First-principles data

Within PBEsol, Hf2WTiO8 in Pm is found to have a N(E) within ~0.4 eV of E_F of 0.354 states/eV per atom, a spin polarization near the Fermi level of 26.01 % and a maximum local spin moment of 0.354 Bohr magnetons. Ti3Mo3C2N4 in P-3m1 was studied in PBE, where its N(E) within ~0.4 eV of E_F equals 0.461 states/eV per atom. ZrTi2N3 in C2/m (C2/m-ordered) was studied in PBEsol, where its N(E) within ~0.4 eV of E_F equals 0.408 states/eV per atom and its energy relative to the Immm ordering equals -6.939 meV per atom. Within LDA, TiFe5Co6 in P2/m (+2.25% shear strain between [001] and [010]) (remark: doubtful) is found to have a N(E) within ~0.4 eV of E_F of 1.071 states/eV per atom and a spin polarization near the Fermi level of -49.05 %. Within RPBE, Ti3Pd4NiSi8 in Pm is found to have a N(E) within ~0.4 eV of E_F of 0.434 states/eV per atom. Within PBEsol, PdAu in I4/mmm (remark: doubtful: the average over energy may be far from the value at the Fermi level itself, and can even change the other way) is found to have a N(E) within ~0.4 eV of E_F of 0.762 states/eV per atom. When Mn (α (A12), I-43m) is measured, the ordered moment is 0.5 μB (for Mn, 24g1 site). Within LAK, Mn in Fmmm is found to have a N(E) within ~0.4 eV of E_F of 1.070 states/eV per atom and a maximum local spin moment of 3.051 Bohr magnetons. Within r2SCAN+D3(BJ), CuGaO2 in P3m1 is found to have a N(E) within ~0.4 eV of E_F of 0.323 states/eV per atom, a spin polarization near the Fermi level of -37.77 % and a maximum local spin moment of 0.358 Bohr magnetons.